First-principles data

PET-MAD-S 1.6 (machine-learned potential) run on CuGa2Te4 in P-42m finished: bulk modulus = 37 GPa
LDA run on Cu2Ge2SSe3 in I4/mmm, at 4 GPa finished: density of states within about 0.2 eV of the Fermi level = 0.481 states/eV per atom
MACE-MPA-0 (machine-learned potential) run on KAu2PO4 in I-42m finished: volume = 15.9 Å³ per atom
HSE06 run on BaSrCdLaTe4 in P2/m finished: bulk modulus = 33 GPa
MACE-MPA-0 (machine-learned potential) run on Sr2Ti3O8 in C2/m finished: volume = 13.6 Å³ per atom
TASK run on PdSn3 in Pmmn (remark: doubtful: the k-mesh, or the interpolation on it, may be too coarse) finished: density of states within about 0.2 eV of the Fermi level = 0.410 states/eV per atom
LDA run on Ag2TeBr6 in R-3, R3 site ordering, fraction of unlike pairs = 33% finished: density of states within about 0.4 eV of the Fermi level = 0.795 states/eV per atom
PBEsol run on ordered Sc0.5Ga0.25Al0.25N in I-4, -1.5% uniaxial strain parallel to [110] finished: lowest optical phonon at the zone centre (negative if imaginary) = 214.9 cm⁻¹, mean electronic relative permittivity = 6.237, long-wavelength refractive index (mean over directions) = 2.498